Computed values

Task: estimate the r2SCAN ΔSCF on r2SCAN+rVV10 geometries result for a Ti atom (in C6H18N3Ti; bonded to 3 N, and to P of the surface) of the adsorbed product of the step Ti(NMe2)4 → Ti(NMe2)3* + NMe2* on bare InP (110) substrate (at a coverage of 0.68/nm²) (remark: its lab check passed, but had no case like this; its calibration, in a metal, may not carry over; the product may have lower forms; less sure, as electrons probably drifted into a level that the hole pulls down; less sure for a transition metal in a compound).
Answer: core-level Ti 2p3/2 binding energy (from the vacuum level of the adsorbate-free surface, calibrated to one measured line) 460.80 eV

Task: estimate the HSE06 ΔSCF on r2SCAN+rVV10 geometries result for a surface Ti atom (bonded to 6 O; 1.5 Å below the adsorbate-free surface's top heavy atom; Ti-O 1.81 to 2.16 Å) beside intact adsorbed ZrCl4 on hydroxylated anatase TiO$_2$(001) at a terminal OH coverage of 4.7 nm⁻² (at a coverage of 0.78/nm²) (remark: its lab check passed, but had no case like this; the real surface's full reconstruction is left out; its calibration, in a metal, may not carry over; less sure, as electrons probably drifted into a level that the hole pulls down; less sure for a transition metal in a compound).
Answer: core-level Ti 2p3/2 binding energy (from the vacuum level of the adsorbate-free surface, calibrated to one measured line) 463.52 eV

Q: What does PBEsol ΔSCF on r2SCAN+rVV10 geometries give for a surface Ti atom (bonded to 8 Si, and to Cl of the adsorbate; 0.1 Å above the adsorbate-free surface's top heavy atom; one of 2 alike) beside reacted SiCl2 (split into Si (on Si and Ti) and 2 × Cl (on Ti)) on bare C54-TiSi2(001) (coverage 0.64 per nm²) (remark: its lab check passed, but had no case like this; the thin slab distorts; the surface is metastable, as it has a lower form; its calibration, in a metal, may not carry over; other products may be lower)?
A: The core-level Ti 2p3/2 binding energy (from the Fermi level, calibrated to one measured line) is 454.17 eV.

Task: estimate the LAK ΔSCF on r2SCAN geometries result for a Ti atom (bonded to 5 N at 2.04 to 2.15 Å and 1 O at 2.23 Å; bonded to the added O; 2.3 Å into the electrode from the electrode's outer plane that the polarization points towards) at O on N's site (3.5 Å into the electrode from the electrode's outer plane that the polarization points towards) in a stack of TiN(111)/orthorhombic Hf$_{0.5}$Zr$_{0.5}$O$_2$/TiN(111) stack with 5.6 additional O atoms per nm² (remark: atoms' shifts narrowly missed their lab check; one small model of the interface; the oxide has a head-to-head domain wall).
Answer: core-level Ti 2p3/2 binding energy (from the Fermi level, calibrated to one measured line) 454.93 eV and core-level Ti 2p binding-energy shift (relative to the mean line inside the electrode without the defect) -0.09 eV

Q: What does PBEsol ΔSCF on r2SCAN+rVV10 geometries give for a surface Ti atom (bonded to H and 9 Ti, and to O of the adsorbate; 0.2 Å above the adsorbate-free surface's top heavy atom) beside reacted HCOOH (split into CHO2 (on Ti) and H (on Ti)) on adsorbate-free Ti(0001) (at a coverage of 0.84/nm²) (remark: its lab check passed, but had no case like this; other products may be lower)?
A: The core-level Ti 2p3/2 binding energy (from the Fermi level, calibrated to one measured line) is 454.01 eV and the core-level Ti 2p3/2 binding-energy shift (relative to the substrate's own line) is 0.28 eV.

Q: What does r2SCAN ΔSCF on r2SCAN+rVV10 geometries give for a surface Ti atom (bonded to 5 N, and to N of the adsorbate; level with the adsorbate-free surface's top heavy atom) beside intact adsorbed Sn(NMe2)4 on bare TiN (100) substrate (at a coverage of 0.86/nm²) (remark: its lab check passed, but had no case like this; its calibration, in a metal, may not carry over; at best metastable, as a reacted form is lower)?
A: The core-level Ti 2p3/2 binding energy (from the Fermi level, calibrated to one measured line) is 454.93 eV.

Task: estimate the PBEsol ΔSCF on r2SCAN+rVV10 geometries result for a Ti atom (in C6H18N3Ti; bonded to 3 N, and to 3 Ir of the surface) of the adsorbed product of the step Ti(NMe2)4 → Ti(NMe2)3* + NMe2* on adsorbate-free Ir(111) (at a coverage of 0.98/nm²) (remark: its lab check passed, but had no case like this; its calibration, in a metal, may not carry over; the product may have lower forms; less sure for a transition metal in a compound).
Answer: core-level Ti 2p3/2 binding energy (from the Fermi level, calibrated to one measured line) 454.70 eV

Task: estimate the PBEsol ΔSCF on r2SCAN geometries result for a Ti atom (bonded to 1 O at 1.97 Å and 5 N at 2.05 to 2.21 Å; bonded to the added O; in the electrode's outer plane) at interstitial O (1.9 Å into the amorphous Al2O3 from the electrode's outer plane) in a stack of amorphous Al2O3 between TiN(001) electrodes (remark: atoms' shifts narrowly missed their lab check; one small model of the interface; the stack has a lower, rebuilt form; includes a wider rearrangement of the stack).
Answer: core-level Ti 2p3/2 binding energy (from the Fermi level, calibrated to one measured line) 455.77 eV, core-level Ti 2p binding-energy shift (relative to the mean line inside the electrode without the defect) 0.16 eV, initial-state part of the Ti 2p shift (relative to the mean line inside the electrode without the defect) 0.25 eV and final-state (screening) part of the Ti 2p shift (relative to the mean line inside the electrode without the defect) -0.09 eV

Q: What does r2SCAN ΔSCF on r2SCAN+rVV10 geometries give for a Ti atom (bonded to 4 O, and to Cu of the surface) of intact adsorbed Ti(OMe)4 on adsorbate-free Cu(111) (at a coverage of 1.14/nm²) (remark: its lab check passed, but had no case like this; its calibration, in a metal, may not carry over; less sure for a transition metal in a compound)?
A: The core-level Ti 2p3/2 binding energy (from the Fermi level, calibrated to one measured line) is 456.21 eV.

Task: estimate the RPBE ΔSCF on r2SCAN+rVV10 geometries result for a Ti atom (in Cl2Ti; bonded to 2 Cl, and to 4 Pt of the surface) of the adsorbed product of the step TiCl3* → TiCl2* + Cl* (earlier: TiCl4 dissociates at its bond to Cl) on adsorbate-free Pt(111) (at a coverage of 0.94/nm²) (remark: its lab check passed, but had no case like this; the program warned about the relaxation's electronic state; its calibration, in a metal, may not carry over; the product may have lower forms; less sure for a transition metal in a compound).
Answer: core-level Ti 2p3/2 binding energy (from the Fermi level, calibrated to one measured line) 455.09 eV

Task: estimate the PBEsol ΔSCF on r2SCAN+rVV10 geometries result for a Ti atom (in C6H14O2Ti; bonded to 2 O, and to 3 O of the surface) of the adsorbed product of the step O-H* + O-Ti(OiPr)3* → (O)2Ti(OiPr)2* + iPrOH (earlier: Ti(OiPr)4 binds at O-H and loses OiPr as iPrOH) on HfO$_2$($\bar{1}$11) (monoclinic, hydroxylated, 2.3 terminal OH nm⁻² + 2.3 bridging OH nm⁻²) (at a coverage of 0.76/nm²) (remark: its lab check passed, but had no case like this; its calibration, in a metal, may not carry over; the product may have lower forms; less sure for a transition metal in a compound).
Answer: core-level Ti 2p3/2 binding energy (from the vacuum level of the adsorbate-free surface, calibrated to one measured line) 461.82 eV

Task: estimate the LAK ΔSCF on r2SCAN geometries result for a Ti atom (bonded to 2 C at 2.12 to 2.17 Å, 1 O at 2.13 Å and 2 Al at 2.78 to 2.92 Å; bonded to the added C; in the electrode's outer plane) at interstitial C (0.5 Å outside the electrode's outer plane) in a stack of monoclinic HfO$_2$(001) sandwiched between Ti$_3$AlC(001) electrodes (remark: atoms' shifts narrowly missed their lab check; one small model of the interface; the stack's own moments are left out).
Answer: core-level Ti 2p3/2 binding energy (from the Fermi level, calibrated to one measured line) 454.36 eV and core-level Ti 2p binding-energy shift (relative to the mean line inside the electrode without the defect) 0.24 eV